First-principles data

Task: estimate the HSE06 on r2SCAN geometries result for an O atom (bonded to 1 In and 3 Zn; 3.22 Å from the defect) at interstitial H (charge +1; as a hydroxyl; nearest metals Zn at 2.4 Å, In at 2.6 Å, Zn at 2.6 Å, Zn at 2.8 Å and In at 2.9 Å) in low-density amorphous InGaZnO<sub>4</sub> (5.24 g/cm³) (remark: such values missed their lab check; a learned potential made the glass).
Answer: ¹⁷O quadrupolar coupling constant C_Q 2.02 MHz

Task: estimate the HSE06 on r2SCAN geometries result for an O atom (bonded to 1 In, 1 Ga and 2 Zn; 3.73 Å from the defect) at interstitial H (charge +1; as a hydroxyl; nearest metals Zn at 2.3 Å, In at 2.5 Å, Zn at 2.6 Å, In at 2.7 Å and Zn at 3.2 Å) in amorphous In-Ga-Zn oxide (In:Ga:Zn = 1:1:2) (remark: such values missed their lab check; a learned potential made the glass).
Answer: ¹⁷O quadrupolar coupling constant C_Q -1.70 MHz

Task: estimate the LAK on r2SCAN geometries result for an O atom (bonded to 2 In, 1 Ga and 1 Zn at 1.96 to 2.19 Å) in amorphous In-Ga-Zn-O (In:Ga:Zn = 2:1:1) (pristine, quenched model 2) (remark: such values missed their lab check; a learned potential made the glass).
Answer: ¹⁷O quadrupolar coupling constant C_Q -1.93 MHz

Q: What does HSE06 on r2SCAN geometries give for an O atom (bonded to 3 In; 2.79 Å from the defect) at an O vacancy holding two H (charge +2; as one H on metal and a hydroxyl; the missing O was bonded to 3 In; nearest metals In at 2.1 Å, In at 2.1 Å, In at 2.3 Å, In at 3.4 Å and In at 3.6 Å) in amorphous indium-zinc oxide (5:1 In:Zn) (remark: such values missed their lab check; a learned potential made the glass; includes a lasting rearrangement of the glass)?
A: The ¹⁷O quadrupolar coupling constant C_Q is 5.83 MHz.

Task: estimate the LAK on r2SCAN geometries result for an O atom (bonded to 3 In and 1 Zn at 2.09 to 2.29 Å) in amorphous In-Ga-Zn-O (In:Ga:Zn = 3:1:2) (pristine, quenched model 2) (remark: such values missed their lab check; a learned potential made the glass).
Answer: ¹⁷O quadrupolar coupling constant C_Q 3.80 MHz

Q: What does r2SCAN meta-GGA give for an O atom (bonded to 3 In and 1 Ga at 1.91 to 2.33 Å) in amorphous indium-gallium oxide (3:1 In:Ga) (pristine, quenched model 2) (remark: such values missed their lab check; a learned potential made the glass; the sign means little, as η is near 1)?
A: The ¹⁷O quadrupolar coupling constant C_Q is 1.81 MHz and the quadrupole asymmetry parameter η is 0.93.

Q: What does r2SCAN meta-GGA give for an O atom (bonded to 2 In and 2 Zn; 3.15 Å from the defect) at an O vacancy (charge 0; the missing O was bonded to 1 In, 1 Ga and 2 Zn; nearest metals Ga at 1.6 Å, In at 1.7 Å, Zn at 2.4 Å, Zn at 2.5 Å and Zn at 3.5 Å) in amorphous In-Ga-Zn-O (In:Ga:Zn = 4:1:1) (remark: such values missed their lab check; a learned potential made the glass)?
A: The ¹⁷O quadrupolar coupling constant C_Q is -1.71 MHz and the quadrupole asymmetry parameter η is 0.72.

Task: estimate the HSE06 on r2SCAN geometries result for an O atom (bonded to 3 In and 1 Zn; 3.34 Å from the defect) at interstitial H (charge -1; as H on metal; nearest metals In at 1.8 Å, In at 2.1 Å, In at 2.9 Å, In at 2.9 Å and In at 3.2 Å) in amorphous In-Ga-Zn-O (In:Ga:Zn = 10:1:1) (remark: such values missed their lab check; a learned potential made the glass; usually not the lowest form at this charge).
Answer: ¹⁷O quadrupolar coupling constant C_Q 3.60 MHz

Task: estimate the LAK on r2SCAN geometries result for an O atom (bonded to 1 In, 1 Ga and 1 Zn; 3.02 Å from the defect) at an O vacancy (charge 0; the missing O was bonded to 1 In, 1 Ga and 2 Zn; nearest metals Ga at 1.4 Å, Zn at 1.4 Å, In at 2.5 Å, Zn at 2.7 Å and Zn at 3.4 Å) in amorphous In-Ga-Zn-O (In:Ga:Zn = 1:3:2) (remark: such values missed their lab check; a learned potential made the glass).
Answer: ¹⁷O quadrupolar coupling constant C_Q 4.74 MHz

Task: estimate the HSE06 on r2SCAN geometries result for an O atom (bonded to 1 In, 1 Ga and 1 Zn; 3.02 Å from the defect) at interstitial H (charge -1; as H on metal; nearest metals Zn at 1.6 Å, Zn at 2.0 Å, Zn at 2.5 Å, Zn at 2.7 Å and Zn at 3.1 Å) in amorphous In-Ga-Zn-O (In:Ga:Zn = 1:1:4) (remark: such values missed their lab check; a learned potential made the glass; usually not the lowest form at this charge).
Answer: ¹⁷O quadrupolar coupling constant C_Q 5.25 MHz

Q: What does HSE06 on r2SCAN geometries give for an O atom (bonded to 3 In and 1 Ga; 3.03 Å from the defect) at interstitial H (charge -1; as a hydroxyl; nearest metals Ga at 2.4 Å, Zn at 2.6 Å, In at 2.7 Å, Ga at 2.8 Å and In at 2.9 Å) in amorphous In-Ga-Zn-O (In:Ga:Zn = 3:2:1) (remark: such values missed their lab check; a learned potential made the glass; it may ionize in a larger cell; metals trap two of the electrons, and in HSE06 such forms are almost never as stable as charge +1)?
A: The ¹⁷O quadrupolar coupling constant C_Q is -2.20 MHz.

Task: estimate the HSE06 on r2SCAN geometries result for an O atom (bonded to 2 In and 2 Ga; 3.07 Å from the defect) at interstitial H (charge -1; as H on metal; nearest metals Ga at 1.6 Å, Ga at 2.0 Å, Ga at 2.4 Å, In at 3.1 Å and Ga at 3.2 Å) in amorphous indium-gallium oxide (1:5 In:Ga) (remark: such values missed their lab check; a learned potential made the glass; usually not the lowest form at this charge; the sign means little, as η is near 1).
Answer: ¹⁷O quadrupolar coupling constant C_Q 1.74 MHz

Q: What does LAK on r2SCAN geometries give for an O atom (bonded to 1 In and 2 Ga; 3.96 Å from the defect) at interstitial H (charge -1; as a hydroxyl; nearest metals Ga at 2.3 Å, Ga at 2.6 Å, Ga at 2.7 Å, In at 2.8 Å and Ga at 3.1 Å) in amorphous indium-gallium oxide (1:2 In:Ga) (remark: such values missed their lab check; a learned potential made the glass; metals trap two of the electrons, and in HSE06 such forms are almost never as stable as charge +1; includes a lasting rearrangement of the glass)?
A: The ¹⁷O quadrupolar coupling constant C_Q is 4.86 MHz.

Task: estimate the HSE06 on r2SCAN geometries result for an O atom (bonded to 1 In, 1 Ga and 2 Zn; 3.77 Å from the defect) at interstitial H (charge -1; as a hydroxyl; nearest metals Zn at 2.4 Å, Ga at 2.5 Å, Zn at 2.6 Å, Ga at 2.7 Å and Zn at 2.7 Å) in amorphous In-Ga-Zn-O (In:Ga:Zn = 1:2:1) (remark: such values missed their lab check; a learned potential made the glass; it may ionize in a larger cell; metals trap two of the electrons, and in HSE06 such forms are almost never as stable as charge +1).
Answer: ¹⁷O quadrupolar coupling constant C_Q -2.25 MHz

Task: estimate the LAK on r2SCAN geometries result for an O atom (bonded to 3 In and 1 Zn at 2.00 to 2.53 Å) in amorphous In-Ga-Zn-O (In:Ga:Zn = 3:1:1) (pristine, quenched model 4) (remark: such values missed their lab check; a learned potential made the glass).
Answer: ¹⁷O quadrupolar coupling constant C_Q -2.08 MHz

Q: What does r2SCAN meta-GGA give for an O atom (bonded to 3 In and 1 Zn at 1.97 to 2.50 Å) in amorphous indium-zinc oxide (1:1 In:Zn) (pristine, quenched model 1) (remark: such values missed their lab check; a learned potential made the glass)?
A: The ¹⁷O quadrupolar coupling constant C_Q is -2.46 MHz and the quadrupole asymmetry parameter η is 0.76.

Task: estimate the LAK on r2SCAN geometries result for an O atom (neighbours Zn at 2.00 Å (which has 4 O), In at 2.13 Å (5 O), Zn at 2.14 Å (4 O), Zn at 2.14 Å (5 O); 2.81 Å from the defect) at an O vacancy holding one H (charge +1; as H on metal; the missing O was bonded to 2 In and 1 Zn; nearest metals Zn at 1.8 Å, In at 2.0 Å, In at 2.3 Å, In at 3.3 Å and Zn at 3.5 Å) in amorphous In-Ga-Zn-O (In:Ga:Zn = 2:1:3) (remark: such values missed their lab check; a learned potential made the glass).
Answer: ¹⁷O quadrupolar coupling constant C_Q -0.80 MHz and quadrupole asymmetry parameter η 0.67

Task: estimate the r2SCAN with semicore states result for an O atom (bonded to 2 In and 2 Ga at 1.89 to 2.39 Å) in amorphous In-Ga-Zn oxide (In:Ga:Zn = 2:2:1) (defect-free, quenched sample 2) (remark: such values missed their lab check; a learned potential made the glass).
Answer: ¹⁷O quadrupolar coupling constant C_Q 2.80 MHz

Task: estimate the r2SCAN with semicore states result for an O atom (bonded to 2 In and 2 Zn at 1.93 to 2.31 Å) in amorphous indium-zinc oxide (1:3 In:Zn) (pristine, quenched model 4) (remark: such values missed their lab check; a learned potential made the glass).
Answer: ¹⁷O quadrupolar coupling constant C_Q 2.07 MHz

Task: estimate the HSE06 on r2SCAN geometries result for an O atom (bonded to 1 In, 1 Ga and 1 Zn; 3.25 Å from the defect) at an O vacancy holding one H (charge +1; as H on metal; the missing O was bonded to 3 In and 1 Zn; nearest metals In at 2.1 Å, In at 2.3 Å, Zn at 2.3 Å, In at 2.4 Å and Zn at 3.2 Å) in amorphous In-Ga-Zn-O (In:Ga:Zn = 4:2:3) (remark: such values missed their lab check; a learned potential made the glass).
Answer: ¹⁷O quadrupolar coupling constant C_Q 4.21 MHz

Task: estimate the r2SCAN meta-GGA result for an O atom (bonded to 3 Ga; 3.11 Å from the defect) at interstitial H (charge +1; as a hydroxyl; nearest metals Ga at 2.4 Å, Ga at 2.5 Å, Ga at 2.6 Å, Ga at 2.6 Å and Ga at 2.7 Å) in amorphous Ga2O3 (remark: such values missed their lab check; a learned potential made the glass).
Answer: ¹⁷O quadrupolar coupling constant C_Q 6.95 MHz and quadrupole asymmetry parameter η 0.26

Task: estimate the LAK on r2SCAN geometries result for an O atom (bonded to 2 In, 1 Ga and 1 Zn; 2.85 Å from the defect) at an O vacancy (charge +2; the missing O was bonded to 1 In, 1 Ga and 2 Zn; nearest metals Zn at 2.0 Å, Zn at 2.3 Å, In at 2.6 Å, Ga at 2.9 Å and Ga at 3.2 Å) in amorphous In-Ga-Zn-O (In:Ga:Zn = 5:1:3) (remark: such values missed their lab check; a learned potential made the glass; includes a lasting rearrangement of the glass; the sign means little, as η is near 1).
Answer: ¹⁷O quadrupolar coupling constant C_Q 2.41 MHz

Task: estimate the HSE06 on r2SCAN geometries result for an O atom (bonded to 1 In and 3 Zn at 1.84 to 2.54 Å) in amorphous indium-zinc oxide (1:5 In:Zn) (pristine, quenched model 2) (remark: such values missed their lab check; a learned potential made the glass).
Answer: ¹⁷O quadrupolar coupling constant C_Q -2.56 MHz